Calculated properties

We ran DFT-r2SCAN on NaRuO2F2 in P-421m and found that its calculated band gap Eg is 0.41 eV. When C15 NbCo2 in Fd-3m, cubic is calculated with DFT-r2SCAN, the calculated band gap Eg is 0.00 eV. When it is measured, the band gap is 0 eV (MgCu2 type, a metal, no gap). When Rb2CrTe2 in Cmce, orthorhombic is calculated with r2SCAN+rVV10, the calculated band gap Eg is 0.00 eV. We ran DFT-r2SCAN on Fe11CuAl22 in P4/mmm and found that its calculated band gap Eg is 0.00 eV.